interstitial H in amorphous In2O3 (in cells of 150 atoms), Fermi level at the conduction band minimum, against ½H2 by HISS (remark: a learned potential made the glass; the activation energy is too high, to judge by measurements on In-Ga-Zn oxides) => standard deviation over samples of the lowest formation energy plus long-range migration barrier (charge +1) 0.07 eV